We ran HSE06-D3(BJ)//r2SCAN+rVV10 on the reaction MoO2Cl2 → MoO2Cl* + Cl* at a full inhibitor layer of butanethiol (bound by BuSH + OH* → C4H9S* + H2O; 3.3 per nm²) on amorphous HfO2 with 6.7 OH/nm² (in-plane cell area 1.19 nm²) (remark: not checked against measurements; one patch of a glass that a learned potential made) and found that its ΔE_r for forming the adsorbed products from the non-interacting reactants is -0.89 eV.
We ran r²SCAN on an O atom (bonded to 2 Ga and 1 Zn; 3.25 Å from the defect) at an O vacancy (charge 0; the missing O was bonded to 3 Ga; nearest metals Ga at 1.4 Å, Ga at 1.7 Å, Ga at 2.1 Å, Ga at 3.5 Å and Ga at 3.5 Å) in amorphous In-Ga-Zn-O (In:Ga:Zn = 1:3:2) (remark: such values missed their lab check; a learned potential made the glass) and found that its ¹⁷O QCC (C_Q) is 6.06 MHz and its electric-field-gradient (EFG) asymmetry η is 0.66.
When Zn on the Ti site in tetragonal PbTiO3 [P4mm] (chemical potentials referenced to the elemental phases) is calculated with r2SCAN with HSE06 band edges (remark: not checked against measurements), the defect formation energy E^f for a mid-gap Fermi level is 5.64 eV and the preferred defect charge q with the electron chemical potential at mid-gap is -2 e.
When the gas-phase ion-pair formation e⁻ + SnMeCl3 → SnMeCl2⁺ + Cl⁻ + e⁻ is calculated with B2GP-PLYP-D3(BJ)//ωB97X-D3(BJ) (remark: not checked against measurements), the 0 K thermochemical limit for the reaction is 8.00 eV.
We ran r²SCAN on an O atom (bonded to 1 In, 2 Ga and 1 Zn; 2.76 Å from the defect) at an O vacancy holding two H (charge 0; as two H on metals; the missing O was bonded to 3 In and 1 Zn; nearest metals Zn at 1.9 Å, In at 2.2 Å, In at 2.2 Å, In at 2.3 Å and Ga at 3.1 Å) in a-InGaZnO4 model prepared by cooling at 3 K/ps (remark: such values missed their lab check; a learned potential made the glass) and found that its ¹⁷O QCC (C_Q) is -2.16 MHz and its electric-field-gradient (EFG) asymmetry η is 0.71.
When an O atom (bonded to 3 In; 3.14 Å from the defect) at interstitial H (charge -1; as a hydroxyl; nearest metals Zn at 2.5 Å, In at 2.6 Å, In at 2.6 Å, In at 3.0 Å and In at 3.3 Å) in amorphous In-Ga-Zn-O (In:Ga:Zn = 10:1:1) is calculated with r²SCAN (remark: not checked against measurements; a learned potential made the glass; it may ionize in a larger cell; metals trap two of the electrons, and in HSE06 such forms are almost never as stable as charge +1; without the cell's charged background, about 0.2 eV higher per unit of positive charge; with the core hole its sign may differ), the initial-state contribution to the O 1s binding energy shift from the average over O atoms in the defect-free film is -0.19 eV and the defect-induced initial-state shift in the O 1s binding energy of the same atom is -0.44 eV.
We ran LAK on r2SCAN geometries on an O atom (bonded to 2 Ga and 1 Zn; 3.27 Å from the defect) at interstitial H (charge -1; as H on metal; nearest metals Zn at 1.6 Å, In at 2.2 Å, Ga at 2.2 Å, Ga at 3.3 Å and Zn at 3.6 Å) in amorphous In-Ga-Zn-O (In:Ga:Zn = 1:2:1) (remark: such values missed their lab check; a learned potential made the glass; usually not the lowest form at this charge; includes a lasting rearrangement of the glass) and found that its ¹⁷O QCC (C_Q) is 3.80 MHz.
We ran RPBE//rev-vdW-DF2 on Al(hfac)I2 adsorbed on Al-terminated θ-CuAl2(001) (hfac: hexafluoroacetylacetonate) (remark: the same calculation in rev-vdW-DF2 missed its lab check on binding energies; an adsorbate has partly split; some starts fell apart, so it may be short-lived) and found that its Gibbs free energy change on adsorption (harmonic) at 200 °C and 10 Pa is 0.45 eV, its Gibbs free energy change on adsorption (harmonic) at 300 °C and 10 Pa is 0.76 eV and its Gibbs free energy change on adsorption (harmonic) at 400 °C and 10 Pa is 1.06 eV.